Crystal & Case & Functional & Remark & a-axis high-frequency permittivity ε$_∞$ & High-frequency relative permittivity ε$_∞$ in the b direction & High-frequency relative permittivity parallel to the c axis \\
\hline
rutile-structured TiO$_2$ with Ti-site Sn substitution (1 in 8 f.u.) & (110) film clamped to the lattice of RuO2, space group C2/m, the ideal rutile cell's axes a ≤ b & DFT (LDA) & the same calculation in PBEsol on the r2SCAN+rVV10 structure missed its lab check & 7.06 & 7.06 & 8.08 \\
TiO$_2$:Ca (rutile, 1 Ca_Ti + 1 V_O in 8 f.u.) & lowest arrangement found, stress-free, space group Cm, the ideal rutile cell's axes a ≤ b & DFT-PBEsol & the same calculation in PBEsol on the r2SCAN+rVV10 structure missed its lab check & 5.39 & 5.39 & 6.02 \\
rutile-type TiO$_2$ with 2 Sc and 2 Ta substituted on the Ti sublattice per 8-formula-unit cell & lowest arrangement found, stress-free, space group Imma, the ideal rutile cell's axes a ≤ b & PBEsol on r²SCAN+rVV10 geometries & this method missed its lab check & 6.02 & 6.02 & 7.00 \\
anatase-type TiO$_2$ & stress-free, space group I41/amd, the ideal anatase cell's axes a ≤ b & DFT (LDA) & the same calculation in PBEsol on the r2SCAN+rVV10 structure missed its lab check & 6.90 & 6.90 & 6.28 \\
perovskite BaSnO3 & (001) film at -1% biaxial strain, space group P4/mmm, pseudocubic axes a ≤ b & PBEsol on r²SCAN+rVV10 geometries & this method missed its lab check; functionals give different space groups & 4.84 & 4.84 & 4.88 \\
TiO$_2$:Er (rutile, 2 Er_Ti + 1 V_O in 12 f.u.) & lowest arrangement found, stress-free, space group Pm, the ideal rutile cell's axes a ≤ b & DFT-PBEsol & the same calculation in PBEsol on the r2SCAN+rVV10 structure missed its lab check; the rutile cell can't hold a distortion that may lower it; its symmetry isn't settled & 5.79 & 5.79 & 6.45 \\
perovskite-phase LaScO$_3$ & (110) film at -2% biaxial strain, space group Pnma, pseudocubic axes a ≤ b & PBEsol on r²SCAN+rVV10 geometries & this method missed its lab check & 5.13 & 5.13 & 5.00 \\
(110)-stacked superlattice of perovskite-structured SrTiO$_3$ and CaTiO$_3$ & 1 and 1 cation planes in turn, stress-free, space group P42mc, pseudocubic axes a ≤ b & DFT-PBEsol & the same calculation in PBEsol on the r2SCAN+rVV10 structure missed its lab check & 6.05 & 6.05 & 5.56 \\